DFT-LDA predicts that cubic Mo7Ni (#229) has a density of states within about 0.2 eV of the Fermi level of 0.895 states/eV per atom.
HSE06 hybrid DFT gives orthorhombic In4Co (#72) a density of states within about 0.2 eV of the Fermi level of 0.330 states/eV per atom.
optB88-vdW predicts that 1T-NbTe2 (P-3m1) (-0.8% uniaxial strain along [11-20]) has a density of states within about 0.2 eV of the Fermi level of 0.703 states/eV per atom, a mean Fermi velocity of 4.042 10⁵ m/s, an energy relative to the unstrained cell of 0.474 meV/atom and a uniaxial stress, positive in tension of -0.679 GPa.
WC gives L12 Ni3Au a density of states within about 0.2 eV of the Fermi level of 1.659 states/eV per atom, a mean Fermi velocity of 2.228 10⁵ m/s, a spin polarisation near the Fermi level of -76.81 % and a largest spin moment on one atom of 0.544 μB.
HSE06 hybrid DFT predicts that tetragonal V2Rh2In (#139) (on the lattice of Ta2Rh2In) has a density of states within about 0.2 eV of the Fermi level of 0.557 states/eV per atom.
DFT (PBEsol) gives inverse Heusler Mn2CoGe (F-43m) (remark: doubtful) a density of states within about 0.2 eV of the Fermi level of 0.831 states/eV per atom, a mean Fermi velocity of 1.241 10⁵ m/s, a spin polarisation near the Fermi level of 97.40 % and a largest spin moment on one atom of 2.640 μB.
DFT (PBEsol) gives tetragonal LaFeSi (#129) (-3% biaxial strain in the (100) plane) a density of states within about 0.2 eV of the Fermi level of 0.882 states/eV per atom, an energy relative to the unstrained cell of 15.37 meV/atom and a mean in-plane stress, positive in tension of -4.546 GPa.
r2SCAN meta-GGA predicts that tetragonal CaAu2Sn7 (#139) (+0.75% uniaxial strain along [001]) has a density of states within about 0.2 eV of the Fermi level of 0.411 states/eV per atom, an energy relative to the unstrained cell of 0.074 meV/atom and a uniaxial stress, positive in tension of 0.293 GPa.
vdW-DF-C09 predicts that cubic AgAuSn (#216) has a density of states within about 0.2 eV of the Fermi level of 0.371 states/eV per atom and a mean Fermi velocity of 11.01 10⁵ m/s.
HSE06 hybrid DFT gives monoclinic TiMo3W2PtCu (#6) a density of states within about 0.2 eV of the Fermi level of 0.646 states/eV per atom.
TPSS gives orthorhombic LiCoN (#31) (+4.5% biaxial strain in the (010) plane) a density of states within about 0.2 eV of the Fermi level of 0.593 states/eV per atom.
DFT (PBEsol) gives La3Ag2NiSn3 (P-62m) a density of states within about 0.2 eV of the Fermi level of 0.735 states/eV per atom, a shear modulus (Hill average) of 33.76 GPa, a Young's modulus (Hill average) of 88.13 GPa, an elastic constant C11 of 114.9 GPa, an elastic constant C12 of 47.90 GPa and an elastic constant C13 of 61.77 GPa.
LDA+SOC gives hexagonal NiCoPd3Al (#187) a density of states within about 0.2 eV of the Fermi level of 1.156 states/eV per atom, a largest spin moment on one atom of 1.802 μB and a largest orbital moment on one atom, in size of 0.134 μB.
MGGAC gives monoclinic Fe2Ir4Au3 (#12) a density of states within about 0.2 eV of the Fermi level of 0.785 states/eV per atom, a spin polarisation near the Fermi level of -16.96 % and a largest spin moment on one atom of 3.313 μB.
LAK gives trigonal BaZrPd2Sb2 (#164) a density of states within about 0.2 eV of the Fermi level of 0.429 states/eV per atom.
optB88-vdW predicts that trigonal TiHfTaSe6 (#156) has a density of states within about 0.2 eV of the Fermi level of 0.367 states/eV per atom.
optB88-vdW predicts that triclinic Y3CuSe6 (#2) (+1% uniaxial strain along [001]) has a density of states within about 0.2 eV of the Fermi level of 0.262 states/eV per atom.
AM05 predicts that orthorhombic Ta5VRhNi (#25) has a density of states within about 0.2 eV of the Fermi level of 0.767 states/eV per atom.
r2SCAN meta-GGA predicts that VB (Pnma) has a density of states within about 0.2 eV of the Fermi level of 0.249 states/eV per atom.
PBEsol+SOC gives cubic Pu4SeS3 (#221) (+2.4% biaxial strain in the (001) plane, other dimensions held) a density of states within about 0.2 eV of the Fermi level of 3.076 states/eV per atom, a largest spin moment on one atom of 4.848 μB and a largest orbital moment on one atom, in size of 2.276 μB.
r²SCAN-L gives cubic BaWSe3 (#221) a density of states within about 0.2 eV of the Fermi level of 0.567 states/eV per atom.
DFT (PBEsol) gives tetragonal RuPd8 (#139) (remark: doubtful: two programs disagree under PBEsol) a density of states within about 0.2 eV of the Fermi level of 1.558 states/eV per atom.
HISS+SOC predicts that V2CSb (P63/mmc) (+4.5% biaxial strain in the (0001) plane) has a density of states within about 0.2 eV of the Fermi level of 0.423 states/eV per atom.
TM predicts that La4PSbAs2 (Cmmm) (-0.75% biaxial strain in the (001) plane) has a density of states within about 0.2 eV of the Fermi level of 0.107 states/eV per atom.